First-principles data

We ran hybrid DFT (HSE06) on the (001) Ag4Al7 surface (C2/m, No. 12) (13.1-Å-thick slab) and found that its calculated energy band gap is 0.0 eV.
When a (11-20)-cut slab of Sc2SnN (approximately 10 Å thick, indexed in the ordered unit cell, with Lu on the outermost Sc sites) is calculated with DFT (r2SCAN), the calculated energy band gap is 0.0 eV.
When the (10-10) Au2Cu3InSn6 surface (P-3m1, No. 164) (11.2-Å-thick slab) is calculated with WC, the calculated energy band gap is 0.0 eV.
When the (110) surface of RuPtNi3Al5 (P4mm) (6.3 Å film) is calculated with vdW-DF2, the calculated energy band gap is 0.0 eV.
We ran hybrid DFT (HSE06) on Ca2Ag2SeTeF2 (P4mm, No. 99) and found that its calculated energy band gap is 1.7 eV.
When Cs2PtIClBr2 (Pm, No. 6) is calculated with hybrid DFT (HSE06), the calculated energy band gap is 2.9 eV.
When the (0001) RuIr2Si2 surface (P-3m1, No. 164) (10.2-Å-thick slab) is calculated with vdW-DF-C09, the calculated energy band gap is 0.0 eV.
We ran DFT (r2SCAN) on Ca4MgTe5 (R-3m, No. 166) and found that its calculated energy band gap is 2.0 eV.
When the (001) KHfO3 surface (C2/c, No. 15) (8.3-Å-thick slab) is calculated with DFT (PBEsol), the calculated energy band gap is 2.8 eV.
When the (100) KMnCl3 surface (P4/mbm, No. 127) (6.9-Å-thick slab) is calculated with hybrid DFT (HSE06) (remark: not the ground state), the calculated energy band gap is 4.4 eV.
When the (100) surface of SrPt2ZnGe (I-4m2) (4.3 Å film) is calculated with HISS, the calculated energy band gap is 0.0 eV.
When the (110) Rb2Te5 surface (C2/m, No. 12) (6.7-Å-thick slab) is calculated with evGW0@r²SCAN, the calculated energy band gap is 2.8 eV.
When a (110) film of SrCaMgP2 (about 8 Å thick (on the ordered crystal's own axes), with Ba for the outermost Ca) is calculated with hybrid DFT (HSE06), the calculated energy band gap is 1.2 eV.
We ran hybrid DFT (HSE06) on the (010) WPt5 surface (Cmmm, No. 65) (5.9-Å-thick slab) and found that its calculated energy band gap is 0.0 eV.
When the (110) Y2ScZn surface (P4mm, No. 99) (12.1-Å-thick slab) is calculated with HISS, the calculated energy band gap is 0.0 eV.
We ran DFT (PBEsol) on the (010) In2HfSiO7 surface (Cm, No. 8) (13.2-Å-thick slab) and found that its calculated energy band gap is 2.6 eV.